First-principles data

Cl on O's site in amorphous InGaZnO4, at an O site originally bonded to Zn at 1.97 Å, In at 2.06 Å, In at 2.20 Å, In at 2.21 Å by HSE06 (relaxed in HSE06) (remark: a learned potential made the glass; not checked against measurements; one site in one model) -> reaction energy of filling the O vacancy (negative if favourable) (from ½Cl2, charge 0 when empty and +1 when filled, Fermi level at the conduction band minimum) -1.05 eV, reaction energy of filling the O vacancy (negative if favourable) (from ½Cl2, charge +2 when empty and +1 when filled, Fermi level at the conduction band minimum) -1.57 eV